Compound	Case	Functional	Nearest-neighbour distance from the molecule's H to surface Cu [angstrom]	Precursor Ru height relative to the top of the undisturbed layer (highest heavy atom) [angstrom]	net Bader charge of the adsorbed molecule [e]
Cu (111), bare	bis(ethylcyclopentadienyl)ruthenium adsorbed on a full inhibitor layer of ethanol (bound by EtOH → C2H5O* + ½ H2; 4.7 per nm²), less one molecule per cell,, in-plane cell area 1.48 nm²	r2SCAN+rVV10	2.84	2.4	-0.01